* hexagonal La2O3 in P-3m1, Si on La's site next to interstitial H, charge 0, atom: Si with 4 O at 1.65 to 1.68 Å, part of the defect: HSE06 ΔSCF on r2SCAN geometries (remark: such values missed their lab check; the frozen core may make Si's shifts 10 to 20% too large) ΔE_B(Si 2p) relative to Si_La (q = +1) -0.05 eV
* cadmium-doped wurtzite ZnS (16.7% of cation sites), fully relaxed, single Zn40Cd8S48 SQS, single domain: HSE06 hybrid DFT (remark: not checked against measurements) piezoelectric charge constant d33 2.6 pm/V, piezoelectric charge constant d31 -1.5 pm/V, piezoelectric charge constant d15 -4.2 pm/V, d33,f (clamped film, along c) 1.56 pm/V